At the hybrid DFT (HSE06) level, weberite-type Gd₃NbO₇ in Cmcm shows a calculated band-gap energy of 4.31 eV.